| Crystal | Symmetry | Method | Remark | net spin moment [Bohr magnetons per atom] |
|---|---|---|---|---|
| TaLiK₂Se₂S₂ | No. 42 | r2SCAN+rVV10 | - | 0.00 |
| NaSb | No. 62 | r²SCAN | - | 0.00 |
| Pd₁₂O₆BrCl₁₁ | No. 5 | r²SCAN | - | 0.00 |
| LiCuMgGeTe4 | I-4 | r²SCAN | - | 0.00 |
| TbGeO3F | Cmc21 | r²SCAN | 4f moments left out | 0.00 |
| Sn₁₉Zn₄Sr₃Ba | No. 161 | r2SCAN+rVV10 | - | 0.00 |
| Pd₄CaTe₂ | No. 136 | GGA-PBEsol | - | 0.00 |
| HgPbS₂ | No. 12 | GGA-PBEsol | - | 0.00 |
| TiMgSb₂O₈ | No. 65 | r²SCAN | - | 0.00 |
| Ag2ZnPtO4 | P2/c | HSE | - | 0.00 |
| Hf₅CN₄ | No. 87 | r²SCAN | - | 0.00 |
| Al₂MgTe₄ | No. 111 | r2SCAN+rVV10 | - | 0.00 |
| Li3Ti3Ta2Co5Ge5 | C2 | r2SCAN+rVV10 | - | 0.00 |
| Rh₃BiO₆ | No. 12 | r²SCAN | - | 0.00 |
| Mo₂WS₆ | No. 63 | HSE06+D3 | - | 0.00 |
| Ga₄CuMg₃ | No. 123 | r²SCAN | - | 0.00 |